Computed values

compound; case; method; Bader charge of Zr (one atom 3.8 Å from the defect's centre) [e]; Bader charge of Zr (one atom 4.3 Å from the defect's centre) [e]
monoclinic zirconium(IV) oxide; Zr-site Ir (IrZr), net charge -3 e; r²SCAN; 2.65; 2.60